Within DFT-PBE, BaMg2N2 (P2/m) (remark: doubtful) is found to have a heat of formation of -0.35 eV per atom.
Nitrogen replacing boron (N(B)) (site 3 of 3) in hP12-WB2 (with 4.17% nitrogen) was studied in DFT-r2SCAN, where its lattice constant a equals 2.968 Å, its unit-cell edge length c equals 14.49 Å, its average bond length at the dopant site (3 nearest neighbors) equals 1.605 Å and its change in average atomic volume equals 0.677 %.
A neutral arsenic vacancy (V(As)) in Ga4AsSb3 (Amm2) (supercell size: 32 atoms, reference: pure elements) was studied in PET-OMat-S (machine-learned potential), where its energy of formation equals 2.68 eV.
Within DFT-r2SCAN, a neutral molybdenum vacancy (V(Mo)) in TiMoSi4 (P2/c) (24-atom supercell) is found to have a near-Fermi-level density of states (DOS, window half-width ≈ 0.4 eV) of 0.333 states/eV per atom.
In2GaAlSb4 (P3m1) was studied in DFT-PBEsol (remark: doubtful), where its G_VRH equals 19.27 GPa, its isotropic Young's modulus in the Voigt–Reuss–Hill (VRH) scheme equals 50.85 GPa, its elastic stiffness coefficient c11 equals 71.73 GPa, its elastic stiffness coefficient c12 equals 41.85 GPa, its elastic stiffness coefficient c13 equals 25.53 GPa and its elastic stiffness coefficient c33 equals 94.19 GPa.
Within r2SCAN+rVV10, HfTaTe4 (P2/m) is found to have a mean atomic volume of 28.9 Å3/atom.
Within DFT-r2SCAN, magnesium replacing antimony (Mg(Sb)) (site 1 of 3) in BiSb3Se6 (Cm) (1 of 9 replaced) (remark: doubtful: it includes the strain energy of another functional's geometry) is found to have a ΔE_sub of -2.00 eV.
Within DFT-PBEsol, K2AuAs (Cmcm) is found to have an effective mass of electrons of 0.27 m₀.
Within DFT-PBEsol, the (1 0 0) facet of MnCoSi (Pnma) (slab thickness = 11.2 Å) is found to have a near-Fermi-level density of states (DOS, window half-width ≈ 0.2 eV) of 0.646 states/eV per atom, a spin polarization around the Fermi energy of -13.54 % and a maximum atom-resolved spin moment of 3.273 μ_B.
Within DFT-PBEsol, a film with its surfaces parallel to the (11-20) planes of MgZnO2 (t_film ≈ 8 Å, surface ∥ parent {110}_cubic) is found to have a lattice constant a of 5.173 Å, a lattice parameter b of 5.208 Å, an average nearest-neighbour interatomic distance of 2.037 Å and a distance between the outermost atomic planes of 5.929 Å.
The (1 0 0) facet of YRh2Si2 (I4/mmm) (slab thickness = 8.0 Å) was studied in PET-OMat-S (machine-learned potential), where its specific surface energy equals 1.84 J/m2.
Arsenic replacing tellurium (As(Te)) (next to 3 Bi) in a sheet of GeBi2Te4 (1 of 16 replaced) was studied in DFT-PBE (remark: doubtful), where its net spin magnetization integrated over the cell equals 0.307 μ_B and its maximum atom-resolved spin moment equals 0.022 μ_B.
TaNb2C3 (P-3m1) was studied in PET-OMat-S (machine-learned potential), where its heat of formation equals -0.56 eV per atom.
Within PET-MAD-S 1.6 (machine-learned potential), B2AsN (Cm) is found to have a mean atomic volume of 9.4 Å3/atom.
Within DFT-PBEsol, Mg2Si2As3P (C2) is found to have an incompressibility of 65 GPa.
A neutral silicon-on-germanium antisite (Si(Ge)) in GeSi2N4 (Imma) (28-atom supercell) was studied in DFT-PBEsol, where its average nearest-neighbor outward relaxation at the defect site equals -0.064 Å and its max. displacement of host atoms equals 0.071 Å.
Within DFT (LDA), a neutral bismuth vacancy (V(Bi)) in cubic Na3Bi (supercell of 32 atoms, under bismuth-rich conditions) (remark: doubtful: it includes the strain energy of another functional's geometry) is found to have an energy of formation of 2.40 eV.
Within DFT-PBE, a neutral arsenic vacancy (V(As)) (site 2 of 4) in In4AlPAs4 (Cm) (supercell size: 30 atoms, reference: pure elements) (remark: doubtful) is found to have an energy of formation of 2.30 eV.
Within revTPSS, a two-dimensional (2D) nanosheet of PbSe is found to have an ionization energy of 4.47 eV.
The (1 1 0) facet of RuTi (Pm-3m) (slab thickness = 10.7 Å) was studied in DFT (LDA), where its near-Fermi-level density of states (DOS, window half-width ≈ 0.2 eV) equals 0.673 states/eV per atom.
The (1 1 0) facet of MgCdTe2 (I-42d) (slab thickness = 4.6 Å) was studied in PBE0@PBE, where its calculated minimum direct band gap equals 3.826 eV.
The (001) surface of Fe (Fm-3m) (8.5 Å film) was studied in DFT-PBE (remark: doubtful), where its work function Φ equals 4.34 eV. Measurements on Fe (bcc, Im-3m) find a work function of 4.68 eV (single crystal, (001) face).
Within DFT-PBE, Bi2RuFeO6 (R3) (remark: not the ground state) is found to have a near-Fermi-level density of states (DOS, window half-width ≈ 0.4 eV) of 0.700 states/eV per atom, a spin polarization around the Fermi energy of 1.01 % and a maximum atom-resolved spin moment of 3.454 μ_B.
CoNiB2 (Pmn2_1) was studied in DFT-PBEsol, where its mean atomic volume equals 7.7 Å3/atom.
Within DFT-r2SCAN, ZnIn2Te2Se2 (Fmm2) (remark: doubtful) is found to have an effective mass of electrons of 0.20 m₀.
Within rigid-ion Morse (force field), the (0 1 0) facet of GeZrO4 (P2_1/m) (slab thickness = 3.7 Å) is found to have a specific surface energy of 1.38 J/m2.
SnSi2GeO8 (P-1) was studied in mBJ, where its effective mass of electrons equals 0.37 m₀.
The (1 1 0) facet of Pt2Mo-type VNi2 (Immm) (slab thickness = 10.3 Å) was studied in MEAM (force field), where its specific surface energy equals 2.00 J/m2.
Within PBE+D3(BJ), a neutral hafnium vacancy (V(Hf)) (site 2 of 2) in Hf3ZrS8 (C2/m) (supercell size: 24 atoms, reference: pure elements) is found to have an energy of formation of 9.23 eV.
The (0 1 0) facet of TiO2-II (Pbcn) (slab thickness = 11.0 Å) was studied in DFT-PBEsol, where its ionization energy equals 7.15 eV. As measured, TiO2 (phase not stated) has an ionisation energy of 7.3 eV.
The (100) surface of Bi2Se3 (Pnma) (5.8 Å film) was studied in DFT-PBEsol, where its average nearest-neighbour interatomic distance equals 2.746 Å, its distance between the top and bottom atomic planes of the slab equals 5.433 Å and its shortest nearest-neighbor distance equals 2.673 Å.
6R-CaSi2 (R-3m) was studied in DFT-r2SCAN, where its near-Fermi-level density of states (DOS, window half-width ≈ 0.4 eV) equals 0.148 states/eV per atom.